Simulation summary

With DFT-r2SCAN, we obtain for cubic NbOsSb in F-43m a density of 11.28 g/cm³, an energy above competing phases of -140 meV/atom and a cohesive energy of 6.09 eV/atom.
Calculations on rhombohedral Sc2TeSe in R3m with DFT-r2SCAN yield a density of 5.43 g/cm³, an energy above competing phases of 43 meV/atom, a cohesive energy of 4.78 eV/atom and a states at Fermi level of 0.12 per eV per atom.
With DFT-r2SCAN, we obtain for tetragonal Hg3ZnS4 in I-42m a density of 6.82 g/cm³, an energy above competing phases of 30 meV/atom and a cohesive energy of 2.23 eV/atom.
Calculations on rhombohedral Sr6Tl2Ga9Al6Ge31 in R32 with DFT-r2SCAN yield a density of 5.29 g/cm³, an energy above competing phases of 55 meV/atom, a cohesive energy of 3.58 eV/atom and a states at Fermi level of 0.23 per eV per atom.
Calculations on TbReCo in Cmcm with DFT-r2SCAN yield a density of 13.01 g/cm³ and a states at Fermi level of 0.67 per eV per atom.
With r2SCANh, we obtain for tetragonal V2H in P4_2/mnm a density of 5.99 g/cm³.
Calculations on tetragonal TlYTe4 in P4/nmm with r2SCAN+rVV10 yield a density of 7.20 g/cm³, an energy above competing phases of 42 meV/atom, a cohesive energy of 3.57 eV/atom and a states at Fermi level of 0.20 per eV per atom.
Calculations on orthorhombic CdSiAs2 in Pna2_1 with DFT-r2SCAN yield a density of 5.02 g/cm³ and a cohesive energy of 3.07 eV/atom. As measured, CdSiAs2 (chalcopyrite, I-42d) has a density of 5.117 g/cm³ (X-ray).
Calculations on tetragonal Cu2MgO4 in I4_1/amd (NM calculation) with r2SCAN+U yield a density of 4.57 g/cm³.
With r2SCAN+U, we obtain for orthorhombic ZnNi4O8 in Imm2 a density of 5.43 g/cm³ and an energy above competing phases of 78 meV/atom.
Calculations on tetragonal Lu2Ir5InB2 in P4/mbm with DFT-PBEsol yield a density of 16.69 g/cm³, an energy above competing phases of -51 meV/atom and a states at Fermi level of 0.22 per eV per atom.
Calculations on trigonal W2TeSe3 in P3m1 with r2SCAN+rVV10 yield a density of 9.29 g/cm³, an energy above competing phases of 32 meV/atom and a cohesive energy of 5.02 eV/atom.
With DFT-r2SCAN, we obtain for orthorhombic VRuB2 in Pmc2_1 a density of 7.72 g/cm³, an energy above competing phases of 112 meV/atom, a cohesive energy of 6.36 eV/atom and a states at Fermi level of 0.67 per eV per atom.
Calculations on triclinic La7Mo7O30 in P-1 with r2SCAN+U yield a density of 6.10 g/cm³ and an energy above competing phases of 2 meV/atom.
With r2SCAN+U, we obtain for monoclinic Cu2MgTiO4 in P2/m a density of 4.83 g/cm³ and an energy above competing phases of 26 meV/atom.
Calculations on cubic Nb6AuIn in F4_132 with DFT-r2SCAN yield a density of 9.93 g/cm³, an energy above competing phases of 25 meV/atom, a cohesive energy of 5.64 eV/atom and a states at Fermi level of 1.47 per eV per atom.
Calculations on cubic Mo3Fe2GaN in Fd-3m with DFT-r2SCAN yield a density of 9.17 g/cm³, an energy above competing phases of -16 meV/atom, a cohesive energy of 5.11 eV/atom and a states at Fermi level of 0.17 per eV per atom.
With DFT-r2SCAN, we obtain for α-Bi2Ti4O11 a density of 6.24 g/cm³, an energy above competing phases of -5 meV/atom and a cohesive energy of 5.96 eV/atom. Experiment gives it a density of 6.1 g/cm³ (single crystal, pycnometric).
With r2SCAN+U+rVV10, we obtain for trigonal Fe6CO2F18 in P-3m1 a density of 3.34 g/cm³.
Calculations on GeSiN2 in Pna21 with DFT-r2SCAN yield a density of 3.91 g/cm³, an energy above competing phases of 256 meV/atom and a cohesive energy of 5.07 eV/atom.
Calculations on tetragonal K2SeS4 in P4_12_12 with DFT-r2SCAN yield a density of 2.22 g/cm³, an energy above competing phases of 14 meV/atom and a cohesive energy of 2.98 eV/atom.
Calculations on orthorhombic ScSbO4 in P2_12_12 with DFT-r2SCAN yield a density of 5.51 g/cm³, an energy above competing phases of 20 meV/atom and a cohesive energy of 5.53 eV/atom.
Calculations on tetragonal Be2SiC2 in P4_2/nmc with DFT-r2SCAN yield a density of 2.83 g/cm³ and a cohesive energy of 5.60 eV/atom.
Calculations on trigonal HfMo2O8 in P-3m1 with DFT-r2SCAN yield a density of 4.54 g/cm³, an energy above competing phases of -9 meV/atom and a cohesive energy of 6.22 eV/atom.